Computed values

| compound | space group | case | functional | result |
|---|---|---|---|---|
| (001)-oriented Ag2Al2AuGa4Li3O12 surface | C2/m | - | DFT-r2SCAN | surface energy 1.13 J/m² |
| (10-10)-oriented ordered CaTe0.5Se0.5 surface | P63/mmc | - | r²SCAN+rVV10 | surface energy 0.68 J/m² |
| Ge13Li3Mg22Ti | R3 | - | DFT-r2SCAN | volume 21.1 Å³ per atom |
| (010)-oriented CaFNOSr2 surface | Imm2 | - | DFT-r2SCAN | surface energy 0.58 J/m² |
| Pb4ZnBeSi4O14 | P-4 | - | DFT-r2SCAN | electronic permittivity by r2SCAN 3.81 |
| ordered SrHf0.5Ti0.5O3 | P21/c | - | DFT-r2SCAN | density 6.46 g/cm³; energy above competing phases 12 meV/atom; cohesive energy 6.71 eV/atom |
| (010)-oriented CdS2 surface | Pnnm | - | r²SCAN+rVV10 | surface energy 0.50 J/m² |
| Al2GeN4Zn | Pmn21 | - | DFT-HSE06 | calculated least direct gap 4.40 eV |
| Ca7F48SnTe8 | R3m | - | r²SCAN0 | volume 19.2 Å³ per atom |
| Ta3In2C2 | P63/mmc | (0001) surface, slab: large | DFT-r2SCAN | adsorption energy of CO by r2SCAN -0.25 eV |
| ordered GaTe0.5Se0.5 | R3m | - | HSE06+D3 | volume 26.1 Å³ per atom |
| ordered GaSb0.5P0.5 | I-42d | - | HSE06 with spin-orbit coupling | calculated band gap 1.50 eV |
| MnGeO3 | C2/c | - | DFT-HSE06 | net moment 0.00 μB per atom |
| P12Si10Ti | P3m1 | - | DFT-r2SCAN | net moment 0.00 μB per atom |
| (10-10)-oriented Ge28Sb3 surface | R3m | - | r²SCAN+rVV10 | surface energy 1.13 J/m² |
| ordered TiGe1.5Si0.5 | Pmma | - | DFT-r2SCAN | energy of formation -0.43 eV per atom |